Calculated properties

## amorphous InGaZnO4 with a low mass density of 5.53 g cm⁻³, O atom (bonded to 1 Ga and 2 Zn; 3.39 Å from the defect) at interstitial H (charge -1; as H on metal; nearest metals Ga at 1.5 Å, Ga at 2.5 Å, Zn at 2.8 Å, Ga at 3.3 Å and Ga at 3.4 Å)
r2SCAN results
remark: such values missed their lab check; a learned potential made the glass; usually not the lowest form at this charge; includes a lasting rearrangement of the glass
¹⁷O C_Q: 4.83 MHz
EFG tensor asymmetry: 0.24

## gas-phase dissociation n-C6H14 → nBu + C2H5, parent molecule: hexane
PBE0-D3(BJ)//ωB97X-D3(BJ) results
remark: not checked against measurements
dissociation energy at 0 K: 3.58 eV

## (Mg, Sn)-codoped w-AlN with Mg on 12.5% and Sn on 12.5% of cation sites, fully relaxed, single Al36Mg6Sn6N48 SQS
r2SCAN+rVV10 results
remark: this method missed its lab check
basal-plane high-frequency permittivity ε∞,11, 3 ∥ c: 4.58
electronic dielectric constant along [0001]: 4.83

## α-cristobalite SiO2 cut along the (101) plane and hydroxylated to 4.9 Q³ Si–OH groups per nm², etch step (*O)3Si(OH) + H3PO4(g) → (*O)2Si(OH)(OPO(OH)2) + *OH (H3PO4 breaking the Si-O back bond), 1.63 nm² supercell
transition-state theory on r2SCAN+rVV10 results
remark: this method missed its lab check on barriers
log base 10 of the number of barrier crossings per second per open site from the gas at 250 °C and 1 Torr: -0.9
log base 10 of the number of barrier crossings per second per open site from the gas at 600 °C and 1 Torr: -0.7
base-10 logarithm of the first-order rate constant in s⁻¹ for reaction of the adsorbed reactant at 25 °C: -9.7
base-10 logarithm of the first-order rate constant in s⁻¹ for reaction of the adsorbed reactant at 250 °C: -0.3
base-10 logarithm of the first-order rate constant in s⁻¹ for reaction of the adsorbed reactant at 600 °C: 4.7